Computed values

Formula, Space group, Theory, Result
Zr10Sb7, P-31m, r2SCAN meta-GGA, density 7.70 g/cm³; cohesive energy 5.23 eV/atom; states at Fermi level 0.60 per eV per atom
CsSnBSe₃, P-1, r2SCAN meta-GGA, density 4.06 g/cm³; energy above competing phases 110 meV/atom; cohesive energy 3.59 eV/atom
LaCu₃Te₃, R-3, r2SCAN meta-GGA, density 6.64 g/cm³; energy above competing phases 55 meV/atom; cohesive energy 3.88 eV/atom
LiVSiO5, P21/m, r2SCAN+U, formation energy -2.64 eV/atom